Compound; Case; Theory; Remark; QCC C_Q for In-115 [MHz]; η (EFG)
low-density amorphous InGaZnO4 (4.75 g/cm³); "In atom (with a share of the trapped electrons; neighbours O at 2.04, 2.10 and 2.10 Å; nearest metal Zn at 2.79 Å; 1.73 Å from the defect) at an O vacancy (charge 0; the missing O was bonded to 2 In and 1 Ga; nearest metals In at 1.7 Å, Ga at 1.7 Å, In at 1.8 Å, Zn at 3.4 Å and In at 3.8 Å)"; HSE06 on r2SCAN geometries; "such values missed their lab check, which had only other elements; a learned potential made the glass"; 245; 0.33